DFT results

Q: What does r2SCAN+rVV10+SOC give for Ba2CaPb3S6 (C2/m)?
A: The formation energy referenced to the R-3m phases of CaPbS2 and BaPbS2 is 10.39 meV atom⁻¹.

Q: What does hybrid DFT (HSE06) give for BaCa2Pb3S6 (C2/m) (remark: doubtful: it includes the strain energy of another functional's geometry)?
A: The formation energy referenced to the R-3m phases of CaPbS2 and BaPbS2 is 12.51 meV atom⁻¹.